DFT results

At the HSE06 on r2SCAN geometries level, an O atom (bonded to 1 In and 2 Ga; 2.93 Å from the defect) at an O vacancy holding two H (charge +2; as one H on metal and a hydroxyl; the missing O was bonded to 3 In and 1 Zn; nearest metals In at 2.0 Å, In at 2.3 Å, In at 2.4 Å, Zn at 2.4 Å and Zn at 3.0 Å) in amorphous InGaZnO₄ (remark: such values missed their lab check; a learned potential made the glass) shows a quadrupole coupling C_Q of ¹⁷O of -4.59 MHz.